Simulation summary

When the CH3C(C)C(CH3)CHO/Ru(10-15) adsorption system is calculated with rev-vdW-DF2, the d_min(C–Ru), adsorbate C to surface Ru is 2.04 Å, the d_min(H–Ru), adsorbate H to surface Ru is 1.95 Å, the d_min(O–Ru), adsorbate O to surface Ru is 2.02 Å, the largest C-C bond length inside the adsorbate is 1.51 Å, the r(C–H) within the adsorbate is 1.18 Å and the r(C–O) within the adsorbate is 1.33 Å.